{"formula": "Be₂Eu₃Si₄", "sg": "P6̄2m, #189", "xc": "DFT-r2SCAN", "formation energy from the elements [eV per atom]": -0.6}
{"formula": "La₃Rh₂Si₃", "sg": "Cmcm, #63", "xc": "DFT-r2SCAN", "atomic volume [Å^3/atom]": 22}
{"formula": "H₆MgSc₄", "sg": "I4/mmm, #139", "xc": "DFT-r2SCAN", "magnetic moment [Bohr magnetons per atom]": 0.0}
{"formula": "BrO₃Sr₂Tl", "sg": "P6̄m2, #187", "xc": "DFT-r2SCAN", "O₂ release energy [eV per molecule]": 2.77, "weight fraction released as O₂ in the first step [%]": 3.2}
{"formula": "Ba₂BiInS₅", "sg": "Cmc2₁, #36", "xc": "r²SCAN+rVV10", "magnetic moment [Bohr magnetons per atom]": 0.0}
{"formula": "Al₃FO₄", "sg": "Cc, #9", "xc": "DFT-r2SCAN", "ρ [g/cm3]": 3.81, "cohesive energy (E_coh) [eV per atom]": 6.21}
{"formula": "AlMnTi", "sg": "Imma, #74", "xc": "DFT-r2SCAN", "formation energy from the elements [eV per atom]": -0.3}
{"formula": "FeCrF6", "sg": "R-3", "xc": "DFT-r2SCAN", "magnetic moment [Bohr magnetons per atom]": 0.2}
{"formula": "IKO", "sg": "Cmcm, #63", "xc": "derived from G₀W₀@HSE06", "band gap increase from HSE06 to G0W0 [eV]": 0.93}
{"formula": "Be₁₅Sc₂Zn₂", "sg": "R3̄m, #166", "xc": "DFT-PBE", "ρ [g/cm3]": 3.09, "decomposition energy ΔE_d (compound minus competing phases) [meV atom⁻¹]": 49, "cohesive energy (E_coh) [eV per atom]": 3.64, "DOS at the Fermi level [per eV per atom]": 0.21}
{"formula": "FeLaMnSi₂", "sg": "I4̄m2, #119", "xc": "DFT-r2SCAN", "magnetic moment [Bohr magnetons per atom]": 0.0}
{"formula": "Cl₄CrV", "sg": "C2/c, #15", "xc": "r²SCAN+U", "largest atomic magnetic moment [μ_B]": 3.45, "magnetic polarization J [T]": 0.00, "E(lowest non-FM order) − E(FM) [meV per magnetic atom]": -18.2}
{"formula": "PReSe", "sg": "P2₁/c, #14", "xc": "DFT-r2SCAN", "atomic volume [Å^3/atom]": 17}
{"formula": "Zn2VO4", "sg": "Imma", "xc": "DFT-PBE", "ρ [g/cm3]": 5.35, "decomposition energy ΔE_d (compound minus competing phases) [meV atom⁻¹]": 65, "cohesive energy (E_coh) [eV per atom]": 4.63, "measured": "Zn2VO4 (Fd-3m): density 5200 kg/m³"}
{"formula": "GdHg₂In₅", "sg": "I4/mmm, #139", "xc": "DFT-r2SCAN", "formation energy from the elements [eV per atom]": -0.2}
{"formula": "cobalt(III) oxide", "sg": "C2/m, #12", "xc": "r²SCAN+U+rVV10", "atomic volume [Å^3/atom]": 10}
{"formula": "As₂Fe₃Ni", "sg": "P4mm, #99", "xc": "DFT-r2SCAN", "formation energy from the elements [eV per atom]": -0.1}
{"formula": "alpha-bismuth trifluoride", "case": "compare: structure", "xc": "RPBE against the same structure", "DFT-RPBE total energy minus that of the lower structure reported for this attempt [meV atom⁻¹]": 337}
{"formula": "Fe₂LiNaTe₄", "sg": "I4̄2m, #121", "xc": "r²SCAN+rVV10", "magnetic moment [Bohr magnetons per atom]": 0.0}
{"formula": "CoFeGaTi", "sg": "F4̄3m, #216", "xc": "DFT-r2SCAN", "calculated band gap [eV]": 0.1}
{"formula": "tetragonal β-bismuth oxide", "xc": "DFT-r2SCAN", "formation energy from the elements [eV per atom]": -1.3, "measured": "Bi2O3 (P21/c): formation enthalpy -578 kJ/mol (298 K)"}
{"formula": "InSc", "sg": "P4/mmm, #123", "xc": "DFT-r2SCAN", "largest atomic magnetic moment [μ_B]": 0.40, "magnetic polarization J [T]": 0.00, "magnitude of the spin polarization at the Fermi level [%]": 0.0, "E(lowest non-FM order) − E(FM) [meV per magnetic atom]": -4.3}
{"formula": "V2O3(OH)2", "sg": "C2/m", "xc": "r²SCAN+U+rVV10", "formation energy from the elements [eV per atom]": -2.0}
{"formula": "NiPTh", "sg": "P6₃/mmc, #194", "xc": "DFT-r2SCAN", "ρ [g/cm3]": 9.69, "cohesive energy (E_coh) [eV per atom]": 5.96, "DOS at the Fermi level [per eV per atom]": 0.769}
{"formula": "Br₃CrTeV", "sg": "Pm, #6", "xc": "r²SCAN+U+rVV10", "formation energy from the elements [eV per atom]": -0.8}
{"formula": "Ag₅NdPd₂", "sg": "I4/mmm, #139", "xc": "DFT-PBEsol", "remark": "4f moments left out", "magnetic moment [Bohr magnetons per atom]": 0.0}
{"formula": "CsAuBrCl2", "sg": "P4/mmm", "xc": "DFT-r2SCAN", "magnetic moment [Bohr magnetons per atom]": 0.0}
{"formula": "KRuSe₂", "sg": "C2/c, #15", "xc": "DFT-r2SCAN", "ρ [g/cm3]": 4.53, "decomposition energy ΔE_d (compound minus competing phases) [meV atom⁻¹]": 102, "cohesive energy (E_coh) [eV per atom]": 3.73, "DOS at the Fermi level [per eV per atom]": 0.22}
{"formula": "Pt2B", "sg": "Cmc21", "case": "no spin", "xc": "DFT-r2SCAN", "formation energy from the elements [eV per atom]": -0.2}
{"formula": "KORb", "sg": "R3̄m, #166", "xc": "DFT-HSE06", "calculated E_g^dir [eV]": 3.16}
{"formula": "AsBr₅Mg₂Mn₂", "sg": "Cmmm, #65", "xc": "r²SCAN+U+rVV10", "ρ [g/cm3]": 4.32}
{"formula": "germanium disulfide", "sg": "P4₂/nmc, #137", "xc": "DD-r²SCANH with spin-orbit coupling", "calculated band gap [eV]": 2.7, "measured": "GeS2 (phase not stated): band gap 3.4 eV"}